Calculated properties

| crystal | symmetry | functional | remark | result |
|---|---|---|---|---|
| Sn2Al3Nb15 (001) surface | P2/m | DFT-r2SCAN | - | surface formation energy 2.15 J/m² |
| Be6SiC4 | R3m | DFT-HSE06 | - | calculated direct gap E_g^dir 2.67 eV |
| Ga3V10Ti2Sb | Pmmm | DFT-r2SCAN | - | bulk modulus B_0 126 GPa |
| CoTaAs2 | Pnma | DFT-PBEsol | - | magnetic moment per atom 0.00 Bohr magnetons per atom |
| Ir3La5Ba | Pbca | DFT-r2SCAN | - | calculated E_gap 0.00 eV |
| Ni3Mn2Si3 | P2_1/m | DFT-r2SCAN | - | enthalpy of formation -0.46 eV/atom |
| Au2SbSe3 | P-1 | r2SCAN+rVV10 | - | mean atomic volume 24.9 Å^3/atom |
| Si3B4 | P-1 | DFT-r2SCAN | - | enthalpy of formation 0.09 eV/atom |
| colusite CrCu13Ge3S16 | - | DFT-r2SCAN | the magnetic order is undecided | magnetic moment per atom 0.02 Bohr magnetons per atom |
| Zn2GeO3 | R3c | DFT-r2SCAN | - | enthalpy of formation -1.44 eV/atom |
| BiMo3 | I4/mmm | r2SCAN+rVV10 | - | mean atomic volume 20.0 Å^3/atom |
| ScMnMg3N4 | P2_1/c | DFT-r2SCAN | - | mean atomic volume 11.9 Å^3/atom |
| Li8O13S3 | Fm-3c | DFT-r2SCAN | - | mean atomic volume 10.8 Å^3/atom |
| BeFe5B2 (211) surface | I4/mcm | DFT-r2SCAN | - | surface formation energy 2.93 J/m² |
| MoLu2O5 | P-1 | DFT-r2SCAN | - | density 8.80 g/cm^3; energy relative to competing phases 6 meV atom⁻¹; crystal binding energy relative to isolated atoms 6.78 eV/atom |
| Na4MgWO6 | C2/c | DFT-HSE06 | - | calculated direct gap E_g^dir 5.14 eV; calculated energy gap including spin-orbit interaction 5.01 eV |